Simulation summary

Ir₉Mn₃Sm₂ in Cmcm, no. 63; PBE (remark: 4f levels left out); calculated Eg sampled on the k-grid (possibly larger than the full-zone gap, set to 0 when less than 0.1 eV): 0.00 eV
Zn₅Rh₂Mn₆ in I-42m, no. 121; PBE; calculated Eg sampled on the k-grid (possibly larger than the full-zone gap, set to 0 when less than 0.1 eV): 0.00 eV
FeLuSr₂O₅ in Ima2, no. 46; PBE+U; calculated Eg sampled on the k-grid (possibly larger than the full-zone gap, set to 0 when less than 0.1 eV): 2.56 eV
MnCaGe₂O₇ in Ama2, no. 40; PBE+U; calculated Eg sampled on the k-grid (possibly larger than the full-zone gap, set to 0 when less than 0.1 eV): 0.94 eV
CrLu₃O₆ in Cmc2₁, no. 36; r2SCAN; calculated Eg sampled on the k-grid (possibly larger than the full-zone gap, set to 0 when less than 0.1 eV): 1.39 eV
Ni₃MnGe₂O₈ in Pmc2₁, no. 26; PBE+U; calculated Eg sampled on the k-grid (possibly larger than the full-zone gap, set to 0 when less than 0.1 eV): 1.81 eV
Pt₇Gd₄Si₂ in Pbam, no. 55; PBE+U; calculated Eg sampled on the k-grid (possibly larger than the full-zone gap, set to 0 when less than 0.1 eV): 0.00 eV
SrTlMn2F7 in Imma; PBE+U; calculated Eg sampled on the k-grid (possibly larger than the full-zone gap, set to 0 when less than 0.1 eV): 3.69 eV